Simulation summary

Formula & Space group & System & Functional & Result \\
\hline
LaIrZn & P-6m2 & - & HSEsol & calculated VBM–CBM gap 0.00 eV \\
tetragonal VNb$_{2}$ intermetallic & #139 & constrained to the VW$_{2}$ lattice & r2SCAN & bulk resistivity × MFP, c direction 5.022 10⁻¹⁶ Ω m² \\